Computed values

1. CaFeIrGe2 in I-4m2, tetragonal, -0.75% biaxial strain in the (100) plane: PBEsol+DMFT largest lasting moment of a d shell in the paramagnet 1.321 μB, largest instantaneous moment of a d shell 2.086 μB, mass enhancement of the quasiparticles 2.299
2. HfCoSi in Pnma, +2% biaxial strain in the (010) plane: WC calculated band gap 0.00 eV
3. Fe2CoMn3 in P2/m, monoclinic, -1.5% biaxial strain in the (010) plane: PBEsol+SOC calculated band gap 0.00 eV
4. UNi2In in Fm-3m, +3.6% biaxial strain in the (001) plane: SevenNet-l3i5 (machine-learned potential) volume 17.5 Å³ per atom
5. NbFe2Si in Fm-3m, cubic: r2SCAN energy of formation -0.22 eV per atom
6. Hg5Sn3 in P4/mmm, tetragonal: PET-OMat-S (machine-learned potential) energy of formation 0.07 eV per atom
7. GeSn5C2 in Pm, monoclinic: PBEsol density 6.732 g/cm³, mean distance to the nearest neighbour 2.217 Å, lattice constant a 5.224 Å, lattice constant b 3.325 Å, lattice constant c 9.872 Å, β of the conventional cell 96.82 °
8. BaSr3O3 in Ima2, orthorhombic: PBEsol calculated band gap 0.31 eV
9. CaBi3Fe3TiO12 in R3, on the lattice of SrBi3Fe3TiO12: PBEsol density of states within about 0.4 eV of the Fermi level 0.327 states/eV per atom, spin polarisation near the Fermi level -94.19 %, largest spin moment on one atom 3.637 μB
10. Ti3VC3N in R3m, rhombohedral: SG4 density of states within about 0.2 eV of the Fermi level 0.334 states/eV per atom
11. Ir8Fe in I4/mmm: r2SCAN density 20.98 g/cm³, mean distance to the nearest neighbour 2.695 Å, lattice constant a 8.119 Å, lattice constant c 3.827 Å, mean distance from the Fe site to its 12 nearest neighbours 2.698 Å
12. Rb4Te3Se in Pm, monoclinic, +1.5% biaxial strain in the (001) plane: PET-OMAD-S+D3(BJ) (machine-learned potential) volume 33.8 Å³ per atom